According to HSE06, BaSrCuH₄F (Ama2) has a theoretical smallest direct gap of 3.53 eV and a bandgap calculated with spin–orbit coupling (SOC) of 3.19 eV.

At the r2SCAN+rVV10 level, a (114) slab of Be₂GeSiP₄ (I4̄2m) (remark: may be polar) shows an E_surf of 1.51 J/m^2.

According to r2SCAN+rVV10, a (011̄2) slab of PdTe₃ (P3̄m1) (remark: perhaps lowered by a distortion) has an E_surf of 0.47 J/m^2.

At the r2SCAN level, Rb₂LiTaO₄ (C222₁) shows an atomic volume of 18.2 Å^3/atom.